formula; space group; functional; result
CsPbTlCl6; P312; DFT-PBEsol; "C33 10.75 GPa; C44 5.61 GPa; Poisson's ratio νH in the Hill approximation 0.369; polycrystalline P-wave velocity 2.120 km s⁻¹; polycrystalline shear wave velocity 0.966 km s⁻¹; Debye temperature from elastic constants 97.65 K"
AuPtCa4; P4/mmm; DFT-PBEsol; "C33 81.79 GPa; C44 8.27 GPa; Poisson's ratio νH in the Hill approximation 0.344; polycrystalline P-wave velocity 3.398 km s⁻¹; polycrystalline shear wave velocity 1.655 km s⁻¹; Debye temperature from elastic constants 181.1 K"
AlRu2Ta3; P4/mmm; DFT-PBEsol; "C33 255.8 GPa; C44 84.81 GPa; Poisson's ratio νH in the Hill approximation 0.318; polycrystalline P-wave velocity 4.840 km s⁻¹; polycrystalline shear wave velocity 2.498 km s⁻¹; Debye temperature from elastic constants 330.6 K"
Cd2Mg4YLa; P4/mmm; HSE12; "C33 65.87 GPa; C44 36.66 GPa; mixing enthalpy with respect to P4/mmm LaYCd6 and P4/mmm LaYMg6 15.32 meV per atom; Poisson's ratio νH in the Hill approximation 0.239; polycrystalline P-wave velocity 4.179 km s⁻¹; polycrystalline shear wave velocity 2.448 km s⁻¹"
Zn8Ta; I4/mmm; DFT-PBEsol; "C33 171.4 GPa; C44 61.19 GPa; Poisson's ratio νH in the Hill approximation 0.313; polycrystalline P-wave velocity 4.436 km s⁻¹; polycrystalline shear wave velocity 2.313 km s⁻¹; Debye temperature from elastic constants 318.1 K"
SnMgK2Te4; I-42m; DFT (r2SCAN); "C33 52.87 GPa; C44 10.26 GPa; Poisson's ratio νH in the Hill approximation 0.244; polycrystalline P-wave velocity 2.803 km s⁻¹; polycrystalline shear wave velocity 1.631 km s⁻¹; Debye temperature from elastic constants 164.9 K"
Ga6CoBa; P4/mmm; hybrid DFT (HSE06); "C33 123.0 GPa; C44 38.20 GPa; Poisson's ratio νH in the Hill approximation 0.260"
Al4CdAs4Se; R3m; DFT-PBEsol; "C33 132.1 GPa; C44 28.35 GPa; Poisson's ratio νH in the Hill approximation 0.289; polycrystalline P-wave velocity 5.173 km s⁻¹; polycrystalline shear wave velocity 2.818 km s⁻¹; Debye temperature from elastic constants 325.7 K"
NiRu4V3; I4/mmm; DFT-PBEsol; "C33 372.7 GPa; C44 123.7 GPa; Poisson's ratio νH in the Hill approximation 0.323; polycrystalline P-wave velocity 6.494 km s⁻¹; polycrystalline shear wave velocity 3.322 km s⁻¹; Debye temperature from elastic constants 473.0 K"
CdLiCsTe2; I-4m2; DFT-PBEsol; "C33 29.57 GPa; C44 11.57 GPa; Poisson's ratio νH in the Hill approximation 0.246; polycrystalline P-wave velocity 2.672 km s⁻¹; polycrystalline shear wave velocity 1.550 km s⁻¹; Debye temperature from elastic constants 160.4 K"
InY3O; P63/mmc; HSEsol; "C33 158.7 GPa; C44 48.00 GPa; Poisson's ratio νH in the Hill approximation 0.227"
Co3Mo4; P6/mmm; DFT-PBEsol; "C33 606.5 GPa; C44 117.3 GPa; Poisson's ratio νH in the Hill approximation 0.307; polycrystalline P-wave velocity 6.702 km s⁻¹; polycrystalline shear wave velocity 3.536 km s⁻¹; Debye temperature from elastic constants 501.6 K"
ordered Cd0.25Zn0.75Se0.75Te0.25; R3m; DFT-PBEsol; "C33 98.12 GPa; C44 20.23 GPa; highest Gamma-point phonon wavenumber of the calculated cell 203.2 cm-1; Poisson's ratio νH in the Hill approximation 0.322; polycrystalline P-wave velocity 3.994 km s⁻¹; polycrystalline shear wave velocity 2.046 km s⁻¹"
AlIr4; I4/m; DFT-PBEsol; "C33 454.5 GPa; C44 197.0 GPa; Poisson's ratio νH in the Hill approximation 0.292; polycrystalline P-wave velocity 5.262 km s⁻¹; polycrystalline shear wave velocity 2.851 km s⁻¹; Debye temperature from elastic constants 393.2 K"
In6Rh4La; I-42m; DFT-PBEsol; "C33 181.2 GPa; C44 31.45 GPa; Poisson's ratio νH in the Hill approximation 0.361; polycrystalline P-wave velocity 4.152 km s⁻¹; polycrystalline shear wave velocity 1.938 km s⁻¹; Debye temperature from elastic constants 234.7 K"
V3Cr2Ru; P4/mmm; DFT-PBEsol; "C33 469.5 GPa; C44 50.92 GPa; Poisson's ratio νH in the Hill approximation 0.346; polycrystalline P-wave velocity 6.808 km s⁻¹; polycrystalline shear wave velocity 3.303 km s⁻¹; Debye temperature from elastic constants 478.7 K"
ordered Hf0.5Zr0.5Pt; P4mm; DFT-PBEsol; "C33 239.1 GPa; C44 53.94 GPa; Poisson's ratio νH in the Hill approximation 0.309; polycrystalline P-wave velocity 3.655 km s⁻¹; polycrystalline shear wave velocity 1.923 km s⁻¹; Debye temperature from elastic constants 242.2 K"
Ga2Zr2Hf; P4/mbm; DFT-PBEsol; "C33 171.2 GPa; C44 97.90 GPa; Poisson's ratio νH in the Hill approximation 0.247; polycrystalline P-wave velocity 5.117 km s⁻¹; polycrystalline shear wave velocity 2.967 km s⁻¹; Debye temperature from elastic constants 366.5 K"
Hf4SiP; P4/mcc; DFT-PBEsol; "C33 265.9 GPa; C44 128.8 GPa; Poisson's ratio νH in the Hill approximation 0.217; polycrystalline P-wave velocity 4.957 km s⁻¹; polycrystalline shear wave velocity 2.980 km s⁻¹; Debye temperature from elastic constants 376.8 K"
PtSn2Se6; P-31m; rev-vdW-DF2; "C33 23.95 GPa; C44 7.91 GPa; Poisson's ratio νH in the Hill approximation 0.263"
Hf2CoN2; I4/mmm; DFT-PBEsol; "C33 553.2 GPa; C44 116.5 GPa; Poisson's ratio νH in the Hill approximation 0.251; polycrystalline P-wave velocity 6.088 km s⁻¹; polycrystalline shear wave velocity 3.509 km s⁻¹; Debye temperature from elastic constants 515.3 K"
Sc2AsO; R-3m; hybrid DFT (HSE06); "C33 217.6 GPa; C44 91.51 GPa; Poisson's ratio νH in the Hill approximation 0.272"
WTi2Si2; P4/mbm; DFT-PBEsol; "C33 252.1 GPa; C44 145.2 GPa; Poisson's ratio νH in the Hill approximation 0.231; polycrystalline P-wave velocity 6.835 km s⁻¹; polycrystalline shear wave velocity 4.040 km s⁻¹; Debye temperature from elastic constants 547.5 K"
GaIr2Ti; I4/mmm; DFT-PBEsol; "C33 375.3 GPa; C44 118.6 GPa; Poisson's ratio νH in the Hill approximation 0.306; polycrystalline P-wave velocity 5.250 km s⁻¹; polycrystalline shear wave velocity 2.775 km s⁻¹; Debye temperature from elastic constants 382.1 K"